Within HSE06, CsMg4As3 (P4/mmm) is found to have a calculated smallest direct gap of 1.959 eV.
LaCuAlSi$_2$ (I4mm) was studied in HSE06, where its volume equals 18.4 Å³ per atom.
MgCd$_4$O$_5$ (I$\bar{4}$) (ε_[001] = -2.25%, uniaxial) was studied in PBEsol (remark: without LO-TO splitting), where its highest zone-center phonon equals 506 cm⁻¹.
CaLaRu$_4$P$_4$ (Cmmm) was studied in PBEsol (remark: doubtful: it relaxed to a cell whose proportions differ from the given one's by over 8%), where its longitudinal speed of sound in a polycrystal equals 5.760 km/s, its transverse speed of sound in a polycrystal equals 3.476 km/s and its elastic Debye temperature equals 452.1 K.